Simulation summary

DFT-HSE06 predicts that a neutral Zn vacancy defect (site 8 of 8) in monoclinic ordered ZnS0.375Te0.625 (Pm) (32-atom cell, from the pure elements) (remark: doubtful: it includes the strain energy of another functional's geometry) has an E_f of 2.8 eV.
DFT-r2SCAN predicts that a neutral Ca vacancy defect in tetragonal Ta2CaBaO6 (P4/mmm) (40-atom cell, from the pure elements) (remark: doubtful) has an E_f of 0.6 eV.
DFT-PBEsol predicts that a neutral Nb vacancy defect in rhombohedral NbTi3ZrN5 (R3m) (40-atom cell, from the pure elements) has an E_f of 1.7 eV.
WC gives a neutral Au vacancy defect in tetragonal Ga5AuLa (P4/mmm) (28-atom cell, from the pure elements) (remark: doubtful: it includes the strain energy of another functional's geometry) an E_f of 1.4 eV.